First-principles data

[r2SCAN meta-GGA] Cs3Cu2AlSn2S8 (P422), (210) surface (remark: perhaps lowered by a distortion): surface energy = 0.2 J m⁻²
[G0W0 with spin-orbit coupling] Ba3AgCdS3F3 (C222, No. 21): theoretical VBM–CBM gap = 3.5 eV